According to isotropic Eliashberg theory in PBEsol, LiMg3 in Fm-3m has a superconducting temperature by isotropic Eliashberg theory of 0.0 K.